Simulation summary

compound  symmetry  method  remark  electron effective mass m* [m₀]
Na2BaSiTe4  I-42m  PBEsol  -  0.37
Po₃SeS₅  P1, #1  rVV10  -  0.24
AsSeBr  P2₁/m, #11  rVV10  -  0.22
SnMg₄SiO₈  F4̄3m, #216  SCAN  -  0.36
K₂TeBr₄I₂  I4/m, #87  LDA  -  0.52
Zn₃SnSe₂Te₂  Amm2, #38  vdW-DF3-opt1  -  0.33
MgCuAgSiTe₄  I4̄, #82  r2SCAN+rVV10  doubtful  0.15
NbFr₂SeI₃Cl₂  Cm, #8  r2SCAN+D3(BJ)-ATM  -  1.38
Cs3RbSe2  P-4m2  LDA  -  0.31
KZn4P2As  P4/mmm  MVS  doubtful  0.40
Cd₄S₂SeTe  I4̄2m, #121  r²SCAN  -  0.12
sodium mercury bromide Na₂HgBr₄  Cmmm, #65  r²SCAN  -  0.43
copper gallium aluminum oxide Cu₂GaAlO₄  P6̄m2, #187  r2SCAN+D4  -  0.70
barium bismuth oxide BaBi₂O₆  P3̄1m, #162  PBEsol  -  0.44
BTaO4  F-43m  PBEsol  -  0.66
Ca₂Ba₂P₂O  I4/mmm, #139  PBEsol  -  0.16
B₂NP  P4̄m2, #115  LDA  -  0.23
potassium sodium cadmium hydride KNa₂CdH₅  Immm, #71  AM05  -  0.37
Cs2AsOF5  I4mm  HLE17  -  1.69
K5Li3O4  P-43m  PBEsol  -  0.44
HfMg₄GeO₈  F4̄3m, #216  revTPSS  -  0.33
Zr₂Hf₂S₃Se₅  P3m1, #156  HSE06+D3(BJ)  -  0.47
cadmium mercury zinc sulfide CdHg₂Zn₂S₅  R3m, #160  vdW-DF  -  0.07
ScGeNO₂  Imma, #74  TASK  -  0.87
lithium magnesium nitride Li₄MgN₂  R3̄m, #166  r²SCAN  -  0.19
Mg7Se6Te  R3m  PBEsol  -  0.18
SnMg₂GeAsP₃  P1, #1  PBEsol  -  0.13
KSeBiS  Cm, #8  LDA  -  0.22
ZnMg₄SSe₄  R3m, #160  SCAN+rVV10  -  0.20
Al₇As₂Sb₅  R3m, #160  LDA  -  0.10
HfCs₂Cl₄Br₂  I4/mmm, #139  HSE06  doubtful  1.76
Zn₄SiGeO₈  F4̄3m, #216  r2SCAN+D3(BJ)-ATM  -  0.29